crystal, system, theory, remark, result
amorphous In-Ga-Zn oxide (In:Ga:Zn = 5:1:6), "O atom (bonded to 1 In and 3 Zn; 2.86 Å from the defect) at an O vacancy (charge 0; the missing O was bonded to 2 In and 2 Zn; nearest metals In at 1.7 Å, Zn at 1.7 Å, In at 2.4 Å, Zn at 2.7 Å and Zn at 3.1 Å)", LAK on r²SCAN geometries, "such values missed their lab check; a learned potential made the glass; the sign means little, as η is near 1", ¹⁷O C_Q 2.69 MHz
"In-Ga-Zn oxide (amorphous, 3:2:1 metal atomic ratio)", "O atom (bonded to 1 Ga and 2 Zn at 1.80 to 1.92 Å), quenched sample no. 5, free of defects", r2SCAN meta-GGA, such values missed their lab check; a learned potential made the glass, ¹⁷O C_Q 5.41 MHz; η (EFG) 0.62
Ga2O3 with an amorphous structure, "O atom (bonded to 3 Ga; 2.96 Å from the defect) at an O vacancy (charge +2; the missing O was bonded to 3 Ga; nearest metals Ga at 1.4 Å, Ga at 2.0 Å, Ga at 2.3 Å, Ga at 2.7 Å and Ga at 3.3 Å)", r2SCAN meta-GGA, such values missed their lab check; a learned potential made the glass, ¹⁷O C_Q 4.95 MHz; η (EFG) 0.19
amorphous In-Ga oxide (In:Ga = 1:2), "O atom (bonded to 2 In and 1 Ga; 2.11 Å from the defect) at an O vacancy (charge +2; the missing O was bonded to 1 In and 2 Ga; nearest metals In at 2.1 Å, Ga at 2.2 Å, Ga at 2.4 Å, Ga at 3.0 Å and Ga at 3.7 Å)", LAK on r²SCAN geometries, such values missed their lab check; a learned potential made the glass; includes a lasting rearrangement of the glass, ¹⁷O C_Q 5.14 MHz
In2O3 with an amorphous structure, "O atom (bonded to 4 In at 2.14 to 2.32 Å), quenched sample no. 5, free of defects", r2SCAN meta-GGA, such values missed their lab check; a learned potential made the glass, ¹⁷O C_Q -2.51 MHz; η (EFG) 0.63
"In-Ga-Zn oxide (amorphous, 1:4:1 metal atomic ratio)", "O atom (bonded to 1 Ga and 3 Zn; to 1 Ga and 2 Zn without the defect; 2.59 Å from the defect) at an O vacancy holding two H (charge 0; as two H on metals; the missing O was bonded to 1 In, 1 Ga and 1 Zn; nearest metals Zn at 2.1 Å, Ga at 2.2 Å, In at 2.6 Å, Ga at 2.8 Å and Zn at 3.1 Å)", r2SCAN meta-GGA, such values missed their lab check; a learned potential made the glass, ¹⁷O C_Q -2.47 MHz; η (EFG) 0.31
"In-Ga-Zn oxide (amorphous, 1:3:2 metal atomic ratio)", "O atom (bonded to 3 Ga; 2.95 Å from the defect) at an O vacancy holding one H (charge +1; as H on metal; the missing O was bonded to 3 Ga; nearest metals Ga at 1.8 Å, Ga at 1.8 Å, Ga at 3.3 Å, Ga at 3.4 Å and Ga at 3.4 Å)", HSE06 on r²SCAN geometries, such values missed their lab check; a learned potential made the glass, ¹⁷O C_Q 5.61 MHz
amorphous InGaZnO4, "O atom (bonded to 2 In and 1 Ga; 2.88 Å from the defect) at an O vacancy with one H 3.5 Å away (charge -1; as H on metal; the missing O was bonded to 3 In and 1 Ga; the metals nearest to the vacant site are In at 1.6 Å, In at 1.8 Å, In at 2.2 Å, Zn at 3.5 Å and Ga at 3.6 Å)", LAK on r²SCAN geometries, "such values missed their lab check; a learned potential made the glass; metals trap two of the electrons, and in HSE06 such forms are almost never as stable as charge +1", ¹⁷O C_Q 3.65 MHz
amorphous In-Ga-Zn oxide (In:Ga:Zn = 3:1:2), "O atom (bonded to 2 In and 1 Ga; 3.34 Å from the defect) at an O vacancy with one H 4.0 Å away (charge -1; as H on metal; the missing O was bonded to 2 In and 2 Zn; the metals nearest to the vacant site are In at 1.3 Å, In at 1.7 Å, In at 2.8 Å, Zn at 3.8 Å and Ga at 3.8 Å)", LAK on r²SCAN geometries, "such values missed their lab check; a learned potential made the glass; metals trap two of the electrons, and in HSE06 such forms are almost never as stable as charge +1", ¹⁷O C_Q 4.51 MHz
amorphous In-Ga oxide (In:Ga = 1:1), "O atom (bonded to 3 In and 1 Ga; 3.16 Å from the defect) at an O vacancy (charge +2; the missing O was bonded to 2 In and 1 Ga; nearest metals In at 2.3 Å, In at 2.4 Å, Ga at 3.3 Å, In at 3.4 Å and In at 3.6 Å)", r2SCAN meta-GGA, such values missed their lab check; a learned potential made the glass, ¹⁷O C_Q 1.27 MHz; η (EFG) 0.89
amorphous InZnO_x (In/Zn = 5/1), "O atom (bonded to 1 In and 3 Zn; 2.78 Å from the defect) at interstitial H (charge +1; as a hydroxyl; nearest metals In at 2.7 Å, Zn at 2.7 Å, In at 2.8 Å, In at 2.9 Å and In at 3.2 Å)", r2SCAN meta-GGA, such values missed their lab check; a learned potential made the glass; includes a lasting rearrangement of the glass, ¹⁷O C_Q 3.20 MHz; η (EFG) 0.51
amorphous InZnO_x (In/Zn = 1/2), "O atom (bonded to 2 In and 2 Zn; 2.87 Å from the defect) at an O vacancy holding one H (charge +1; as H on metal; the missing O was bonded to 4 Zn; nearest metals Zn at 1.9 Å, Zn at 1.9 Å, Zn at 2.4 Å, Zn at 3.1 Å and Zn at 3.2 Å)", HSE06 on r²SCAN geometries, such values missed their lab check; a learned potential made the glass, ¹⁷O C_Q -2.19 MHz
amorphous GaZnO_x (Ga/Zn = 2/1), "O atom (bonded to 1 Ga and 2 Zn; 3.88 Å from the defect) at an O vacancy holding one H (charge -1; as H on metal; the missing O was bonded to 2 Ga and 1 Zn; nearest metals Ga at 1.8 Å, Ga at 1.9 Å, Ga at 3.1 Å, Ga at 3.1 Å and Zn at 3.3 Å)", r2SCAN meta-GGA, such values missed their lab check; a learned potential made the glass; metals trap two of the electrons, ¹⁷O C_Q 4.27 MHz; η (EFG) 0.78
amorphous InZnO_x (In/Zn = 1/3), "O atom (bonded to 4 Zn; 2.91 Å from the defect) at an O vacancy holding one H (charge -1; as H on metal; the missing O was bonded to 2 In and 1 Zn; nearest metals Zn at 1.9 Å, In at 2.1 Å, In at 2.2 Å, Zn at 2.6 Å and Zn at 2.9 Å)", HSE06 on r²SCAN geometries, "such values missed their lab check; a learned potential made the glass; it may ionize in a larger cell; metals trap two of the electrons, and in HSE06 such forms are almost never as stable as charge +1", ¹⁷O C_Q -2.79 MHz
"In-Ga-Zn oxide (amorphous, 2:3:1 metal atomic ratio)", "O atom (bonded to 2 In and 1 Ga; 3.22 Å from the defect) at an O vacancy (charge 0; the missing O was bonded to 1 In and 2 Ga; nearest metals Ga at 1.5 Å, In at 1.9 Å, Ga at 2.4 Å, Ga at 3.3 Å and Ga at 3.7 Å)", LAK on r²SCAN geometries, such values missed their lab check; a learned potential made the glass, ¹⁷O C_Q 4.57 MHz
amorphous GaZnO_x (Ga/Zn = 5/1), "O atom (bonded to 2 Ga and 1 Zn; 2.80 Å from the defect) (the higher in coupling of 2 such) at interstitial H (charge -1; as H on metal; nearest metals Zn at 1.6 Å, Ga at 1.8 Å, Ga at 2.7 Å, Ga at 2.8 Å and Ga at 2.8 Å)", HSE06 on r²SCAN geometries, such values missed their lab check; a learned potential made the glass; usually not the lowest form at this charge, ¹⁷O C_Q 5.47 MHz
amorphous In-Ga oxide (In:Ga = 3:1), "O atom (bonded to 3 In and 1 Ga; 3.50 Å from the defect) at an O vacancy (charge 0; the missing O was bonded to 3 In; nearest metals In at 1.6 Å, In at 1.8 Å, In at 2.3 Å, Ga at 3.6 Å and In at 3.8 Å)", HSE06 on r²SCAN geometries, such values missed their lab check; a learned potential made the glass, ¹⁷O C_Q 3.17 MHz
amorphous In-Ga-Zn oxide (In:Ga:Zn = 3:1:1), "O atom (of a hydroxyl; neighbours Ga at 1.90 Å (which has 4 O), In at 2.25 Å (6 O); H at 0.979 Å; 0.98 Å from the defect) at interstitial H (charge -1; as a hydroxyl; nearest metals Ga at 2.5 Å, In at 2.6 Å, In at 2.6 Å, Ga at 2.6 Å and In at 3.1 Å)", HSE06 on r²SCAN geometries, "such values missed their lab check; a learned potential made the glass; metals trap two of the electrons, and in HSE06 such forms are almost never as stable as charge +1", ¹⁷O C_Q -6.03 MHz; η (EFG) 0.51
amorphous InZnO_x (In/Zn = 2/1), "O atom (bonded to 3 In and 1 Zn; 3.25 Å from the defect) at an O vacancy (charge 0; the missing O was bonded to 4 In; nearest metals In at 1.7 Å, In at 2.4 Å, In at 2.5 Å, In at 2.8 Å and Zn at 3.7 Å)", r2SCAN meta-GGA, such values missed their lab check; a learned potential made the glass; includes a lasting rearrangement of the glass, ¹⁷O C_Q 1.44 MHz; η (EFG) 0.58
amorphous In-Ga oxide (In:Ga = 1:5), "O atom (bonded to 1 In and 2 Ga; 3.66 Å from the defect) at interstitial H (charge +1; as a hydroxyl; nearest metals Ga at 2.3 Å, Ga at 2.5 Å, Ga at 2.6 Å, Ga at 3.0 Å and Ga at 3.2 Å)", LAK on r²SCAN geometries, such values missed their lab check; a learned potential made the glass, ¹⁷O C_Q 5.03 MHz
"In-Ga-Zn oxide (amorphous, 1:1:4 metal atomic ratio)", "O atom (bonded to 4 Zn; 3.42 Å from the defect) at interstitial H (charge -1; as a hydroxyl; nearest metals Zn at 2.5 Å, Zn at 2.5 Å, Zn at 2.5 Å, Zn at 2.8 Å and Ga at 3.2 Å)", r2SCAN meta-GGA, "such values missed their lab check; a learned potential made the glass; it may ionize in a larger cell; metals trap two of the electrons, and in HSE06 such forms are almost never as stable as charge +1; the sign means little, as η is near 1", ¹⁷O C_Q 2.42 MHz; η (EFG) 0.91
amorphous InGaO_x (In/Ga = 2/1), "O atom (bonded to 2 In and 1 Ga; 3.39 Å from the defect) at interstitial H (charge -1; as a hydroxyl; nearest metals Ga at 2.4 Å, In at 2.6 Å, Ga at 2.8 Å, In at 3.0 Å and In at 3.1 Å)", r2SCAN meta-GGA, "such values missed their lab check; a learned potential made the glass; metals trap two of the electrons, and in HSE06 such forms are almost never as stable as charge +1", ¹⁷O C_Q 5.82 MHz; η (EFG) 0.85
amorphous In-Ga-Zn oxide (In:Ga:Zn = 1:3:6), "O atom (bonded to 1 Ga and 3 Zn; 3.20 Å from the defect) at an O vacancy (charge +2; the missing O was bonded to 1 Ga and 3 Zn; nearest metals Zn at 2.3 Å, Zn at 2.5 Å, Zn at 2.6 Å, Ga at 2.8 Å and Zn at 3.2 Å)", LAK on r²SCAN geometries, such values missed their lab check; a learned potential made the glass; includes a lasting rearrangement of the glass, ¹⁷O C_Q -1.85 MHz
"In-Ga-Zn oxide (amorphous, 2:1:3 metal atomic ratio)", "O atom (bonded to 1 In, 2 Ga and 1 Zn; 3.32 Å from the defect) at two interstitial H from a split H2 (charge 0; as one H on metal and a hydroxyl; the metals nearest to either H are Zn at 1.7 Å, Zn at 1.8 Å, Zn at 2.2 Å, In at 2.6 Å and In at 2.8 Å)", r2SCAN meta-GGA, such values missed their lab check; a learned potential made the glass, ¹⁷O C_Q 3.55 MHz; η (EFG) 0.72